VSi<sub>2</sub> (space group P3<sub>1</sub>12), neutral vanadium vacancy defect (Va<sub>V</sub>), 27-atom cell, Si-rich | r²SCAN | formation enthalpy: 2.0 eV
Zn<sub>3</sub>Mg<sub>2</sub>O<sub>5</sub> (space group R3m), substitutional Mn impurity at the Zn site (Mn<sub>Zn</sub>) (site 3 of 3), 16.7% Mn | GGA-PBEsol | total spin moment per cell: 4.938 Bohr magnetons | maximum atom-resolved spin moment: 4.291 Bohr magnetons
Ge<sub>5</sub>Si<sub>3</sub>C<sub>2</sub> (space group Cm), (010) surface, 5.5 Å film | GGA-PBE | vacuum work function: 4.6 eV
TiZrBa<sub>2</sub>O<sub>6</sub> (space group Fm-3m), substitutional Nb impurity at the Ti site (Nb<sub>Ti</sub>), 1 in 4 | MACE-MPA-0+D3(BJ) (machine-learned potential) | substitution energy: 1.1 eV
AlSb, (100)-oriented film, about 14 Å thick, with As for the outermost Sb | r2SCAN+rVV10 | vacuum work function: 4.4 eV
ZnCoO<sub>3</sub> (space group R-3), substitutional Ni impurity at the Zn site (Ni<sub>Zn</sub>), 1 in 8 | GGA-PBE (remark: doubtful) | total spin moment per cell: 6 Bohr magnetons | maximum atom-resolved spin moment: 0.706 Bohr magnetons
HfSTe (space group P3m1), freestanding sheet, 1 layer | rVV10 | average DOS within approximately ±0.2 eV of the Fermi level: 0.224 states/eV per atom
Au, (111)-oriented film, about 12 Å thick, with Pd for the outermost Au | GGA-PBEsol | vacuum work function: 5.3 eV
InGaS2 (space group R3m) | PBE+D3(BJ) | hole effective mass (harmonic mean over directions): 0.308 m_0
Pb<sub>2</sub>CSe<sub>2</sub> (space group I-4m2), substitutional P impurity at the C site (P<sub>C</sub>), 1 in 5 | PBE+D3(BJ) | average DOS within approximately ±0.4 eV of the Fermi level: 0.282 states/eV per atom
β-cristobalite SiO<sub>2</sub> (space group I-42d), (110) surface, 10.7 Å film | GGA-PBE | surface energy γ: 1.9 J/m2 [measured: SiO2 (amorphous): mean surface energy 0.26 J/m² (siloxane (Si-O-Si) surface)]
InGa3P2As2 (space group Fmm2) | PBE+D4 | cell volume per atom: 23 Å³ per atom
Bi4SSe5 (space group Pm), sheet, 1 layer | HSE06@PBE (remark: doubtful) | IP: 6.3 eV
YLaO<sub>3</sub> (space group P3m1) | GGA-PBE | unit cell dimension a: 3.812 angstrom | lattice constant c: 6.047 angstrom | crystal density: 6.018 g cm⁻³ | average nearest-neighbor distance: 2.333 angstrom | shortest interatomic distance d<sub>min</sub>: 2.232 angstrom
Cd<sub>2</sub>Pb<sub>5</sub>SnSe<sub>2</sub>Te<sub>6</sub> (space group Fmmm) | GGA-PBEsol | mean interatomic distance between tin and its 6 nearest neighbouring atoms: 3.142 angstrom
CuPt-ordered AlGaAs<sub>2</sub>, (11-20) surface, 4.0 Å film | LDA | electron affinity (EA): 3.7 eV